At the LAK on r2SCAN geometries level, an H atom (of a hydroxyl; nearest O at 0.974 and 2.08 Å; its O has Ga at 1.94 Å (which has 5 O), Ga at 2.02 Å (5 O)) at interstitial H (charge +1; as a hydroxyl; nearest metals Ga at 2.4 Å, Ga at 2.5 Å, Ga at 2.9 Å, In at 3.0 Å and Ga at 3.1 Å) in amorphous In-Ga oxide (In:Ga = 1:5) (remark: such values missed their lab check, which had only other elements; a learned potential made the glass; includes a lasting rearrangement of the glass) shows a ²H quadrupole coupling constant C_Q of 0.273 MHz and a η_Q of 0.06.